Q: What does HSE06-D3(BJ)//r2SCAN+rVV10 with a ωB97M-V cluster correction give for the etch step (*O)3SiF + HF(g) + NH3(g) → (*O)2SiF2 + *OH + NH3(g) (HF breaking the Si-O back bond, with NH3 as the proton's relay) on α-cristobalite SiO2(101) at 4.9 NH2/nm² (1.63 nm² surface cell) (remark: not checked against measurements; the surface is metastable, as it has a lower form)?
A: The energy change on co-adsorbing the two unreacted molecules (negative means bound) is -1.09 eV, the E_rxn (non-interacting products minus non-interacting reactants) is 0.09 eV and the reaction energy from separated reactants to adsorbed products is -0.26 eV.

Task: estimate the rev-vdW-DF2//r2SCAN+rVV10 result for the etch step (*N)2SiF2 + HF(g) + HF(g) → (*N)SiF3 + *NH + HF(g) (HF breaking the Si-N back bond, with a second HF as the proton's relay; once the site has reacted with 1 HF; the site also has a dative bond to *NH2) on β-Si3N4(0001) with 6.0 NH2 and 6.0 NH per nm² (1.50 nm² cell) (remark: not checked against measurements; a proton is already shared or passed in the adsorbed state).
Answer: total co-adsorption energy of the two molecules in the initial state, negative for binding -1.62 eV